Compound; Symmetry; Case; Theory; Remark; Result
Bi₄SeS₅; C2/m, No. 12; p-type conduction; r2SCAN+SOC; The undoped crystal's own electrons and holes change the coefficient by 10 μV/K or more up to 10¹⁸ per cm³ at 300 K, up to 10²⁰ at 600 K and up to 10²⁰ at 900 K, and the second set's often at heavier doping and lower temperature too. Those values, of which some even have their sign reversed, hang on the gap, and on giving electrons and holes the same relaxation time. r2SCAN usually makes a gap too narrow. HSE06 gives these bands a gap of 0.44 eV; "300 K Seebeck coefficient when doped to 1e+18 carriers per cubic centimeter 290 μV K⁻¹; 300 K Seebeck coefficient when doped to 1e+19 carriers per cubic centimeter 379 μV K⁻¹; 300 K Seebeck coefficient when doped to 1e+20 carriers per cubic centimeter 207 μV K⁻¹; 300 K Seebeck coefficient when doped to 1e+21 carriers per cubic centimeter 99 μV K⁻¹"
Ba₅TeS₄; C2/m, No. 12; conduction-band electrons; r2SCAN+SOC; -; "300 K Seebeck coefficient when doped to 1e+18 carriers per cubic centimeter -502 μV K⁻¹; 300 K Seebeck coefficient when doped to 1e+19 carriers per cubic centimeter -307 μV K⁻¹; 300 K Seebeck coefficient when doped to 1e+20 carriers per cubic centimeter -130 μV K⁻¹; 300 K Seebeck coefficient when doped to 1e+21 carriers per cubic centimeter -31 μV K⁻¹"
Be2(BO3)F; R-3c; -; DFT (r2SCAN); -; "highest lattice vibrational frequency 1460 cm^-1; maximum ωLO(Γ) 1460 cm^-1; first moment of the normalized phonon density of states 628 cm^-1; equivalent Debye temperature for the first phonon frequency moment 1205 K; width of the largest phonon bandgap 219 cm^-1; ZPE 116.9 meV per atom"
platinum disulfide (PtS₂); R3̄m, No. 166; -; r2SCAN+SOC; The undoped crystal's own electrons and holes change the coefficient by 10 μV/K or more up to 10¹⁹ per cm³ at 900 K, and the second set's often at heavier doping and lower temperature too. Those values, of which some even have their sign reversed, hang on the gap, and on giving electrons and holes the same relaxation time. r2SCAN usually makes a gap too narrow. HSE06 gives these bands a gap of 1.55 eV; "intrinsic a-axis thermopower at 600 K -404 μV K⁻¹; intrinsic a-axis thermopower at 900 K -285 μV K⁻¹; c-axis Seebeck coefficient αc (undoped, T = 600 K) -716 μV K⁻¹; c-axis Seebeck coefficient αc (undoped, T = 900 K) -503 μV K⁻¹"
Gd₂W₂O₉; P2₁/c, No. 14; 300 K; DFT (r2SCAN); -; "median vg (heat carriers, highest-κ direction) 2.3 km s⁻¹; median relaxation time τ of the heat carriers in the direction of maximum thermal conductivity 12 ps"
tetragonal silver indium selenide; -; -; DFT (r2SCAN); -; "rms displacement of Se along one axis at 0 K 4.8 pm; rms displacement of Se along one axis at 300 K 14.4 pm; rms displacement of Ag along one axis at 0 K 5.8 pm; rms displacement of Ag along one axis at 300 K 20.9 pm; rms displacement of In along one axis at 0 K 4.4 pm; rms displacement of In along one axis at 300 K 13.4 pm"
Ba₃TiNb₂O₉; P3̄m1, No. 164; -; r2SCAN+U; -; "first-neighbor distance r(Nb–O) 2.02 Å; first-neighbor distance r(Ti–O) 2.03 Å; first-neighbor distance r(Ba–O) 2.86 Å"
AgIn2AsS2; I-4m2; -; HSE06+SOC; -; "intrinsic conductivity per unit relaxation time (σ/τ) at T = 600 K 0.0021 ×10¹⁸ per Ω m s; intrinsic conductivity per unit relaxation time (σ/τ) at T = 900 K 0.049 ×10¹⁸ per Ω m s"
orthorhombic gallium(III) selenide; Imm2, No. 44; p-type conduction; HSE06+SOC; -; "300 K Seebeck coefficient when doped to 1e+18 carriers per cubic centimeter 547 μV K⁻¹; 300 K Seebeck coefficient when doped to 1e+19 carriers per cubic centimeter 351 μV K⁻¹; 300 K Seebeck coefficient when doped to 1e+20 carriers per cubic centimeter 169 μV K⁻¹; 300 K Seebeck coefficient when doped to 1e+21 carriers per cubic centimeter 36 μV K⁻¹"
MnFeGaO₄; Imma, No. 74; 300 K; r2SCAN+U; -; "phonon frequency below which 50% of the heat is carried 67 cm^-1; phonon frequency below which 90% of the heat is carried 165 cm^-1"
Mo₃Te₂Se₂S₂; P3m1, No. 156; -; r2SCAN+SOC; The undoped crystal's own electrons and holes change the coefficient by 10 μV/K or more up to 10²⁰ per cm³ at 300 K, up to 10²¹ at 600 K and up to 10²¹ at 900 K, and the second set's often at heavier doping and lower temperature too. Those values hang on the overlap, and on giving electrons and holes the same relaxation time. r2SCAN can close a real gap. HSE06 gives these bands no gap; "Seebeck coefficient α at 300 K without doping 23 μV K⁻¹; Seebeck coefficient α at 600 K without doping 10 μV K⁻¹; Seebeck coefficient α at 900 K without doping -1 μV K⁻¹"
YInV₂O₈; I4̄m2, No. 119; -; DFT (r2SCAN); -; "Froehlich coupling parameter of the electron polaron 3.71; polaron binding energy for electrons 235 meV; electron-polaron mass m_pol 5.2 mₑ; hole Fröhlich coupling constant 5.37; polaron binding energy Ep (holes) 346 meV; mean longitudinal optical phonon energy 60 meV"
Ca₂ZnZrS₅; Cmc2₁, No. 36; -; DFT (r2SCAN); -; "44 component of the elastic stiffness tensor in Voigt notation 23.3 GPa; 55 component of the elastic stiffness tensor in Voigt notation 31.7 GPa; 66 component of the elastic stiffness tensor in Voigt notation 32.3 GPa"
tellurium (Te); C2/m, No. 12; -; r2SCAN+rVV10; has imaginary modes; "frequency of the most unstable phonon mode -97 cm^-1; highest lattice vibrational frequency 158 cm^-1"
herderite (CaBe(PO₄)F); -; -; DFT (r2SCAN); -; "one-dimensional rms displacement of Ca atoms at 298 K 0.082 Å; one-dimensional rms displacement of Be atoms at 298 K 0.078 Å; one-dimensional rms displacement of P atoms at 298 K 0.064 Å; one-dimensional rms displacement of O atoms at 298 K 0.085 Å; one-dimensional rms displacement of F atoms at 298 K 0.095 Å"
Ca4NiO6; R-3c; -; r2SCAN+U; -; highest polar LO phonon frequency 617 cm^-1
pyrite-type CdS₂; -; -; DFT (r2SCAN); -; "average on-site force constant of Cd 68 N/m; average on-site force constant of S 141 N/m"
Y2SeS2; Immm; electrons; r2SCAN+SOC; -; "(S²σ/τ)_max at T = 300 K 6.4 ×10¹⁰ W/(m K² s); (S²σ/τ)_max at T = 600 K 23 ×10¹⁰ W/(m K² s); (S²σ/τ)_max at T = 900 K 44 ×10¹⁰ W/(m K² s)"
MgZnS2; Pna21; -; DFT (r2SCAN); without LO-TO splitting; maximum zone-center phonon frequency (no LO-TO splitting) 363 cm^-1
DyMoB₄; Pbam, No. 55; conduction-band electrons; r2SCAN+SOC; The undoped crystal's own electrons and holes change the coefficient by 10 μV/K or more up to 10¹⁸ per cm³ at 300 K, up to 10²⁰ at 600 K and up to 10²⁰ at 900 K, and the second set's often at heavier doping and lower temperature too. Those values hang on the gap, and on giving electrons and holes the same relaxation time. r2SCAN usually makes a gap too narrow. In the DFT code and without spin-orbit coupling, HSE06 gives these bands a gap of 0.49 eV; "900 K Seebeck coefficient when doped to 1e+18 carriers per cubic centimeter -15 μV K⁻¹; 900 K Seebeck coefficient when doped to 1e+19 carriers per cubic centimeter -38 μV K⁻¹; 900 K Seebeck coefficient when doped to 1e+20 carriers per cubic centimeter -196 μV K⁻¹; 900 K Seebeck coefficient when doped to 1e+21 carriers per cubic centimeter -162 μV K⁻¹"
RhAsTe; P2₁3, No. 198; -; DFT (r2SCAN); -; heat of formation -0.55 eV per atom
germanium monoxide (GeO); Pca2₁, No. 29; p-type conduction; r2SCAN+SOC; -; "300 K Seebeck coefficient when doped to 1e+18 carriers per cubic centimeter 509 μV K⁻¹; 300 K Seebeck coefficient when doped to 1e+19 carriers per cubic centimeter 313 μV K⁻¹; 300 K Seebeck coefficient when doped to 1e+20 carriers per cubic centimeter 131 μV K⁻¹; 300 K Seebeck coefficient when doped to 1e+21 carriers per cubic centimeter 30 μV K⁻¹"
Gd3(BO3)2F3; C2/c; -; DFT (r2SCAN); -; "highest lattice vibrational frequency 1393 cm^-1; maximum ωLO(Γ) 1393 cm^-1; first moment of the normalized phonon density of states 428 cm^-1; equivalent Debye temperature for the first phonon frequency moment 821 K; width of the largest phonon bandgap 247 cm^-1; ZPE 79.6 meV per atom"
Nd₂SnS₅; Pbam, No. 55; 600 K; DFT (r2SCAN); -; "median vg of heat-carrying phonons along the direction of lowest κ 1.7 km s⁻¹; median τ of heat-carrying phonons along the direction of lowest κ 3.2 ps"
SiAs₄Se₈; F4̄3m, No. 216; -; r2SCAN+rVV10; -; heat of formation -0.17 eV per atom
Ag₂CdSiTe₄; I4̄2m, No. 121; p-type conduction; HSE06+SOC; -; "900 K Seebeck coefficient when doped to 1e+18 carriers per cubic centimeter 600 μV K⁻¹; 900 K Seebeck coefficient when doped to 1e+19 carriers per cubic centimeter 430 μV K⁻¹; 900 K Seebeck coefficient when doped to 1e+20 carriers per cubic centimeter 248 μV K⁻¹; 900 K Seebeck coefficient when doped to 1e+21 carriers per cubic centimeter 113 μV K⁻¹"
Zn₂Cr₃O₈; P6₃mc, No. 186; -; r2SCAN+U; -; "u_rms of Zn along c at 298 K 0.073 Å; 298 K rms displacement ⟨u_⊥c²⟩^(1/2) of zinc atoms 0.078 Å; u_rms of Cr along c at 298 K 0.070 Å; 298 K rms displacement ⟨u_⊥c²⟩^(1/2) of chromium atoms 0.061 Å; u_rms of O along c at 298 K 0.080 Å; 298 K rms displacement ⟨u_⊥c²⟩^(1/2) of oxygen atoms 0.070 Å"
RbTlO₂; R3̄m, No. 166; conduction-band electrons; r2SCAN+SOC; -; "900 K Seebeck coefficient when doped to 1e+18 carriers per cubic centimeter -489 μV K⁻¹; 900 K Seebeck coefficient when doped to 1e+19 carriers per cubic centimeter -295 μV K⁻¹; 900 K Seebeck coefficient when doped to 1e+20 carriers per cubic centimeter -125 μV K⁻¹"
double perovskite Ca₂InTaO₆; -; 300 K; DFT (r2SCAN); -; "cubic anharmonic force as a percentage of the harmonic force at classical thermal displacements 16; four-phonon scattering as a percentage of all scattering of heat-carrying phonons 10; percent of lattice heat conduction due to interband phonon tunneling 11"
SrSc₂S₄; Pnma, No. 62; -; DFT (r2SCAN); -; "optical dielectric constant 6.46; ε0 − ε∞ 10.4; refractive index n 2.54; birefringence magnitude 0.123; R (below Eg) 0.190; electronic polarisability 23.4 Å³ per formula unit"
MnB₂O₄; C2/c, No. 15; 600 K; r2SCAN+U; -; "phonon frequency below which 50% of the heat is carried 143 cm^-1; phonon frequency below which 90% of the heat is carried 680 cm^-1"
indium monosulfide (InS); R3m, No. 160; -; r2SCAN+rVV10; -; "average phonon frequency of the In atoms 119 cm^-1; average phonon frequency of the S atoms 247 cm^-1"